{"formula": "Ge5 Si4 Sn1", "sg": "No. 8", "case": "uniaxially strained by +2.4% along [001], zero transverse strain", "xc": "PBE+rVV10L", "remark": "doubtful: the gap is so narrow that the bands may be inverted", "effective mass of electrons [m_e]": 0.13}
{"formula": "demicheleite-(Cl) (bismuth sulfochloride)", "xc": "LDA", "effective mass of electrons [m_e]": 0.81}
{"formula": "Ge1 O4 Sn1", "sg": "No. 14", "case": "ε_biax = +1% in the (001) plane", "xc": "PBE", "effective mass of electrons [m_e]": 0.17}
{"formula": "potassium hexabromostannate", "sg": "No. 14", "case": "ε_biax = -1.5% in the (001) plane", "xc": "r2SCAN", "effective mass of electrons [m_e]": 0.63}
{"formula": "Cd2SSe", "sg": "Cm", "case": "-0.5% biaxial strain in the (100) plane", "xc": "PBE", "effective mass of electrons [m_e]": 0.09}
{"formula": "YAl3InN5", "sg": "Imm2", "xc": "SCAN", "effective mass of electrons [m_e]": 0.47}
{"formula": "As4 Mg1 Si2 Zn1", "sg": "No. 82", "xc": "r2SCAN", "effective mass of electrons [m_e]": 0.38}
{"formula": "Al1 Ga1 N3 Y1", "sg": "No. 156", "case": "using the InGaAlN3 cell parameters", "xc": "r2SCAN", "effective mass of electrons [m_e]": 0.23}